Computed values

overlayer of CH3C on Si-terminated C49-TiSi2(021) (a < c < b setting), A = 1.36 nm²
functional: rev-vdW-DF2
work function Φ at 0.7 nm⁻²: 4.71 eV
q_Bader per adsorbate (average, 0.7 nm⁻²): -1.73 e
work function Φ at 3.7 nm⁻²: 3.94 eV
q_Bader per adsorbate (average, 3.7 nm⁻²): -1.73 e
work function Φ at 5.2 nm⁻²: 3.89 eV
q_Bader per adsorbate (average, 5.2 nm⁻²): -1.65 e

SiH3* on Co/Si-terminated CoSi(100), A = 1.17 nm²
functional: rev-vdW-DF2
remark: at best metastable in rev-vdW-DF2
work function Φ at 7.7 nm⁻²: 4.86 eV
q_Bader per adsorbate (average, 7.7 nm⁻²): -0.01 e
work function Φ at 10.2 nm⁻²: 5.49 eV
q_Bader per adsorbate (average, 10.2 nm⁻²): -0.15 e

cubic RuAl [Pm-3m], freestanding (110) thin film (t = 2.95 nm), 14 atomic planes, ordered array of 7.9 F adatoms per nm² on the upper surface
functional: RPBE on rescaled r²SCAN geometries
remark: this method missed its lab check on elements' work functions
electron work function W, mean of the top and bottom sides: 4.79 eV

I adlayer on the mixed Ni/Si-terminated NiSi(111) surface, A = 1.16 nm²
functional: rev-vdW-DF2
work function Φ at 6.0 nm⁻²: 4.83 eV
q_Bader per adsorbate (average, 6.0 nm⁻²): -0.33 e
work function Φ at 6.9 nm⁻²: 4.84 eV
q_Bader per adsorbate (average, 6.9 nm⁻²): -0.31 e
work function Φ at 7.8 nm⁻²: 5.00 eV
q_Bader per adsorbate (average, 7.8 nm⁻²): -0.29 e

NH3/Al3Ti(110) adlayer system with Al termination, A = 1.4 nm²
functional: rev-vdW-DF2
work function Φ at 0.7 nm⁻²: 3.60 eV
q_Bader per adsorbate (average, 0.7 nm⁻²): -0.05 e
work function Φ at 2.9 nm⁻²: 2.37 eV
q_Bader per adsorbate (average, 2.9 nm⁻²): -0.12 e
work function Φ at 4.3 nm⁻²: 2.21 eV
q_Bader per adsorbate (average, 4.3 nm⁻²): -0.18 e

an adlayer of CHC on Ru(0001), 1.02 nm² cell
functional: rev-vdW-DF2
work function Φ at 7.9 nm⁻²: 3.83 eV
q_Bader per adsorbate (average, 7.9 nm⁻²): -0.58 e

cubic Mo [Im-3m], freestanding nanowire (growth direction [110], diameter 1.04 nm), periodic cell containing 24 atoms
functional: RPBE on rescaled r²SCAN geometries
remark: this method missed its lab check on elements' work functions
work function: 3.95 eV

Mo/N-terminated β-Mo2N(001) covered with atomic bromine, A = 1.08 nm²
functional: rev-vdW-DF2
remark: lies above a mixture of thinner and denser layers in rev-vdW-DF2
work function Φ at 10.2 nm⁻²: 5.39 eV
q_Bader per adsorbate (average, 10.2 nm⁻²): -0.34 e

Al adlayer on the Rh(111) surface, A = 1.01 nm²
functional: rev-vdW-DF2
work function Φ at 1.0 nm⁻²: 5.01 eV
q_Bader per adsorbate (average, 1.0 nm⁻²): 1.19 e
work function Φ at 7.9 nm⁻²: 4.42 eV
q_Bader per adsorbate (average, 7.9 nm⁻²): 1.07 e
work function Φ at 9.9 nm⁻²: 4.54 eV
q_Bader per adsorbate (average, 9.9 nm⁻²): 1.01 e

epitaxial Pt strained to the in-plane lattice of Ag(110), 1 ML thick
functional: r²SCAN+rVV10
work function Φ: 5.33 eV
shortest adlayer–Ag(substrate) interatomic distance, first adlayer: 2.69 angstrom
first-layer Bader charge per atom: -0.30 e
unsigned Hirshfeld spin moment per atom in the outermost layer: 0.00 Bohr magnetons
top-layer d-band centroid relative to the Fermi energy: -1.54 eV

epitaxial Fe strained to the in-plane lattice of Ag(110), 2-layer film
functional: r²SCAN+rVV10
remark: two layers have merged into one denser, buckled layer
work function Φ: 4.49 eV
shortest adlayer–Ag(substrate) interatomic distance, first adlayer: 2.68 angstrom
first-layer Bader charge per atom: 0.12 e
unsigned Hirshfeld spin moment per atom in the outermost layer: 3.07 Bohr magnetons
top-layer d-band centroid relative to the Fermi energy: -1.24 eV

epitaxial Au strained to the in-plane lattice of Rh(110), 1 ML thick
functional: r²SCAN+rVV10
remark: the slab's magnetism may be an artefact
work function Φ: 5.20 eV
shortest adlayer–Rh(substrate) interatomic distance, first adlayer: 2.78 angstrom
first-layer Bader charge per atom: -0.16 e
unsigned Hirshfeld spin moment per atom in the outermost layer: 0.01 Bohr magnetons
top-layer d-band centroid relative to the Fermi energy: -3.55 eV